First-principles data

According to DFT (r2SCAN), RbTlI2Br2 (space group I4mm) has a computed E_gap of 2.20 eV.

According to DFT (r2SCAN), MgIrSn4 (space group P4/nbm) has a computed E_gap of 0.00 eV.